First-principles data

CdHgZn$_{2}$S$_{4}$ (No. 8) (uniaxial strain ε = +0.75% along [010]) was studied in DFT-r2SCAN, where its maximum first-shell S–neighbour separation r$_{max}$ equals 2.553 Å and its ⟨ε$_{⊥}$⟩ equals -0.241 %.
Within DFT-HSE06, Pb$_{2}$Sn$_{2}$HgS$_{5}$ (No. 8) ((010) in-plane biaxial strain of +1.5%) is found to have a maximum first-shell S–neighbour separation r$_{max}$ of 3.266 Å and an ε$_{zz}$ (z normal to the (010) plane) of -0.865 %.
Within DFT-r2SCAN, RbKAu$_{2}$SeS (No. 38) is found to have a maximum first-shell S–neighbour separation r$_{max}$ of 2.319 Å.